Simulation summary

compound, case, method, remark, initial-state oxygen 1s core-electron binding energy minus its mean value in the film without defects [eV], "O 1s binding energy shift in the initial-state approximation, relative to the same atom without the defect [eV]"
amorphous-phase InGaZnO4, "O atom (bonded to 3 In; 3.11 Å from the defect) (the higher in shift of 2 such) at an O vacancy holding one H (charge -1; as H on metal; the missing O was bonded to 1 In, 1 Ga and 1 Zn; nearest metals In at 1.5 Å, Ga at 1.6 Å, Ga at 2.6 Å, Ga at 3.5 Å and Ga at 3.6 Å)", r²SCAN, "not checked against measurements; a learned potential made the glass; the structure isn't a minimum in HSE06; metals trap two of the electrons, and in HSE06 such forms are almost never as stable as charge +1; without the cell's charged background, about 0.2 eV higher per unit of positive charge; with the core hole its sign may differ", -0.50, -0.08